Calculated properties

| crystal | case | theory | remark | free surface segregation energy of an interstitial solute relative to bulk Ru, solute left in place on cleaving (< 0 when bound) [eV] |
|---|---|---|---|---|
| C at the (20-21)[1-210] symmetric tilt grain boundary in hcp Ru | one solute atom per 0.72 nm² | r²SCAN | not checked against measurements; the host has moments that may be an artifact | -1.29 |